First-principles data

Crystal & Space group & Functional & Remark & Largest spin moment on one atom [μB] & Largest orbital moment on one atom, in size [μB] \\
\hline
tetragonal NbEuNaKO5 & P4/nmm, #129 & PBEsol+SOC & doubtful & 5.975 & 0.835 \\